Calculated properties

BN in F-43m, C on B's site next to S on N's site, charge +1, spin 1/2, about C3v symmetry, nucleus: B with 3 N at 1.53 to 1.54 Å and 1 S at 1.77 Å, 3.08 Å from the atom with the most spin, mean of 3 alike; DD-PBE0 on HSE06 geometries; isotropic ¹¹B hyperfine coupling constant: -6.57 MHz; dipolar hyperfine coupling T of ¹¹B (A∥ = a_iso + 2T): -0.47 MHz; nuclear quadrupole coupling constant of ¹¹B: 0.65 MHz; site spin magnetisation (Voronoi-cell integration): 0.007 electrons